Crystal, Symmetry, Theory, Remark, Result
SrTaAsO6, P312, MACE-MPA-0 (machine-learned potential), -, C44 33.01 GPa; Poisson's ratio ν_H in the Hill approximation 0.293; v_L (polycrystal) 5.171 km s⁻¹; transverse elastic wave velocity in the polycrystal 2.799 km s⁻¹; Debye temperature (elastic) 385.0 K
Ca2MgAg4Ga3, P-4m2, PET-OMat-S (machine-learned potential), doubtful: it relaxed to a cell whose proportions differ from the given one's by over 8%, formation energy per atom -0.30 eV per atom
CaTiSiGeO7, P1, MACE-MPA-0+D3(BJ) (machine-learned potential), -, incompressibility 140 GPa
Zr2PdSi2, C2/m, r2SCAN+rVV10, -, D(E) averaged from about 0.2 eV below to about 0.2 eV above E_F 0.411 states/eV per atom